Calculated properties

- GaAl4P3As2 (Imm2): PET-OMAD-S (machine-learned potential) volume per atom 21 Å^3/atom
- trigonal Pb3SiGe2C6 (P31m, trigonal): DFT-PBE volume per atom 15 Å^3/atom